Simulation summary

When Si:HfO2 in the antipolar Pbca phase, 6.25 cation% Si (-1% biaxial strain relative to the polar phase's (001) plane, lowest-energy orientation for this phase, one Hf30Si2O64 SQS cell) is calculated with r²SCAN+rVV10, the average effective coordination number of Si is 4.7, the mean bond length around Si is 1.765 Å, the average effective coordination number of Hf is 6.8, the mean bond length around Hf is 2.130 Å, the average effective coordination number of O is 3.2 and the mean bond length around O is 2.087 Å.